| formula | symmetry | functional | remark | result |
|---|---|---|---|---|
| Sn4Cu3RuLa2 | P-4m2 | DFT (r2SCAN) | - | magnetic moment per atom 0.00 Bohr magnetons per atom |
| Bi2CaTeO8 | Cmmm | DFT (r2SCAN) | - | average QTAIM atomic volume of Ca 12.0 Å³; average QTAIM atomic volume of Bi 15.6 Å³; average QTAIM atomic volume of Te 8.9 Å³; average QTAIM atomic volume of O 14.8 Å³ |
| FeCa2O3Cl | P4/nmm | r2SCAN+U | - | average QTAIM atomic volume of Ca 12.3 Å³; average QTAIM atomic volume of Fe 7.6 Å³; average QTAIM atomic volume of O 13.8 Å³; average QTAIM atomic volume of Cl 27.3 Å³ |
| Sn5Pd2La4 | C2/m | DFT (r2SCAN) | - | average interband ε₂ between 800 and 2500 nm 26 |
| Al6HfSc2 | P6/mmm | DFT (r2SCAN) | - | Sc 3d orbital occupancy per atom 2.1; centre of gravity of the occupied Sc 3d states with respect to the Fermi energy -1.89 eV; Hf 5d orbital occupancy per atom 3.3; centre of gravity of the occupied Hf 5d states with respect to the Fermi energy -2.52 eV; Al 3p orbital occupancy per atom 2.3; centre of gravity of the occupied Al 3p states with respect to the Fermi energy -3.52 eV |
| BiY3Pb4O14 | R-3m | DFT (r2SCAN) | - | EFG Vzz (Y) -7.67 ×10²¹ V/m²; electric field gradient asymmetry η at the yttrium nucleus 0.20; EFG Vzz (Bi) -17.9 ×10²¹ V/m²; electric field gradient asymmetry η at the bismuth nucleus 0.00; magnitude of the Bi quadrupole coupling constant 183 MHz; highest pure quadrupole resonance frequency of bismuth 30.5 MHz |
| Co3Fe | I4/mmm | DFT (r2SCAN) | metallic, and in good metals electrons carry most of the heat | B/G 3.04; compressional wave velocity 5.77 km/s; transverse sound velocity 2.76 km/s; Debye-averaged speed of sound 3.10 km/s; Debye temperature (ΘD) 415 K; κL,min 1.3 W m⁻¹ K⁻¹ |
| YMn2Si3 | Cmcm | DFT (r2SCAN) | - | EFG Vzz (Y) -2.77 ×10²¹ V/m²; electric field gradient asymmetry η at the yttrium nucleus 0.32; EFG Vzz (Mn) -4.39 ×10²¹ V/m²; electric field gradient asymmetry η at the manganese nucleus 0.03; magnitude of the Mn quadrupole coupling constant 35.0 MHz; highest pure quadrupole resonance frequency of manganese 10.5 MHz |
| Ga5PdLa | P4/mmm | DFT (r2SCAN) | - | CIELAB lightness L* 86; CIELAB a* (+ red, − green) 0.00; CIELAB yellow-blue coordinate b* 3; C*ab 3 |
| FeGeS | P2_1/c | DFT (r2SCAN) | - | EFG Vzz (Fe) -8.74 ×10²¹ V/m²; electric field gradient asymmetry η at the iron nucleus 0.99; EFG Vzz (Ge) -23.4 ×10²¹ V/m²; electric field gradient asymmetry η at the germanium nucleus 0.09; magnitude of the Ge quadrupole coupling constant 111 MHz; highest pure quadrupole resonance frequency of germanium 18.5 MHz |
| CsK2Mn3P4O14Cl | P2/c | r2SCAN+U | - | modulus of rigidity 27.6 GPa; Young's modulus 68.5 GPa; negative ratio of transverse to axial strain 0.24; mass density 3.29 g cm⁻³; bulk modulus 42.9 GPa; universal anisotropy index A^U 0.32 |
| K2PuTa2O7 | I4/mmm | r2SCAN+U | - | magnetic moment per atom 0.00 Bohr magnetons per atom |
| Ta2HfSi | Cmcm | DFT (r2SCAN) | - | ε1 at 633 nm 3.1; imaginary part of the dielectric function at 633 nm 23 |
| Co3Mn2Ge | P-3m1 | DFT (r2SCAN) | - | net magnetization 1.53 T; Fermi-level spin polarization 89 % |
| Sr3UO6 | P21/c | DFT (r2SCAN) | - | avg. Bader charge (Sr) 1.61 e; avg. Bader charge (U) 2.93 e; avg. Bader charge (O) -1.30 e |
| La5ON4 | Immm | DFT (r2SCAN) | - | stiffness coefficient c44 67.5 GPa; stiffness coefficient c55 70.8 GPa; stiffness coefficient c66 68.9 GPa |
| Rh2HfGe | Cmcm | DFT (r2SCAN) | - | Rh 4d orbital occupancy per atom 8.3; centre of gravity of the occupied Rh 4d states with respect to the Fermi energy -2.88 eV; Hf 5d orbital occupancy per atom 2.8; centre of gravity of the occupied Hf 5d states with respect to the Fermi energy -2.95 eV; Ge 4s orbital occupancy per atom 1.4; centre of gravity of the occupied Ge 4s states with respect to the Fermi energy -9.67 eV |
| Au2AgCu2 | P4/mbm | DFT (r2SCAN) | - | CIELAB lightness L* 83; CIELAB a* (+ red, − green) 3; CIELAB yellow-blue coordinate b* 3; C*ab 4 |
| Sc4SnCBi | Cmcm | DFT (r2SCAN) | - | ε1 at 633 nm 9.4; imaginary part of the dielectric function at 633 nm 17 |
| breyite (CaSiO3) | P-1 | DFT (r2SCAN) | - | mh* (37° from a) 1.1 m₀; effective mass of holes at 37° to the ac-plane normal 37 m₀ |
| Na3B5O9·H2O | Pca2_1 | DFT (r2SCAN) | - | electron m* (∥ c) 0.57 m₀; electron effective mass along b 0.58 m₀; effective electron mass in the a direction 0.61 m₀ |
| TaSe2S | Cmcm | r2SCAN+rVV10 | - | Ta–S nearest-neighbor distance 2.42 Å; Ta–Se nearest-neighbor distance 2.65 Å |
| Pd3Ti2Sb | C2/m | DFT (r2SCAN) | - | Ti–Pd nearest-neighbor distance 2.68 Å; Pd–Sb nearest-neighbor distance 2.81 Å |
| GaMn | I4/mmm | DFT (r2SCAN) | - | R(450 nm) 49 %; R(550 nm) 54 %; R(633 nm) 57 %; R(650 nm) 57 % |
| YAu2Ga2 | I4/mmm | DFT (r2SCAN) | - | CIELAB lightness L* 79; CIELAB a* (+ red, − green) 4; CIELAB yellow-blue coordinate b* 11; C*ab 11 |
| Na3Mg2SbS6 | C2/m | DFT (r2SCAN) | - | modulus of rigidity 33.9 GPa; Young's modulus 82.9 GPa; negative ratio of transverse to axial strain 0.22; mass density 2.97 g cm⁻³; bulk modulus 49.2 GPa; universal anisotropy index A^U 0.17 |
| Ga2Zn2Au7 | C2/m | DFT (r2SCAN) | - | CIELAB lightness L* 86; CIELAB a* (+ red, − green) 0.00; CIELAB yellow-blue coordinate b* 4; C*ab 4 |
| ScAuAs2O7 | C2 | DFT (r2SCAN) | - | E_above_hull 104 meV/atom; cohesion energy 4.65 eV atom⁻¹; mass density 5.72 g cm⁻³; formation energy per atom including spin-orbit coupling -1.639 eV atom⁻¹ |
| Os2La2Cl | P6_3/mmc | r2SCAN+rVV10 | - | DOS at the Fermi level 0.60 per eV per atom |
| PuAcCs2S4 | P2/m | r2SCAN+rVV10 | - | modulus of the Pu atomic spin moment with SO coupling 4.59 μ_B; spin contribution to the total magnetic moment with SOC 4.85 μB per formula unit |
| IrGdGe2 | Immm | DFT (r2SCAN) | - | bulk modulus 131 GPa |
| NbBaS3 | Pm-3m | DFT (r2SCAN) | - | Ba 5p orbital occupancy per atom 6.0; centre of gravity of the occupied Ba 5p states with respect to the Fermi energy -13.73 eV; Nb 4d orbital occupancy per atom 4.1; S 3p orbital occupancy per atom 4.8; centre of gravity of the occupied S 3p states with respect to the Fermi energy -3.66 eV |